Calculated properties

W₂In₂O₅ (space group P2₁/c, no. 14); r²SCAN+rVV10; volume per atom: 14.5 Å3/atom
NiCrC (space group Pnma, no. 62), nonmagnetic calculation; r2SCAN; volume per atom: 9.2 Å3/atom